[PET-OMat-S (machine-learned potential)] K2HgZnAs2 (space group P-6m2): volume = 29.9 Å³/atom
[DFT (PBE)] Zr3CN2 (space group Immm): density of states within about 0.2 eV of the Fermi level = 0.293 states/eV per atom, Drude plasma energy (mean over directions) = 6.682 eV, resistivity times mean free path, ρλ (mean over directions) = 9.584 10⁻¹⁶ Ω m²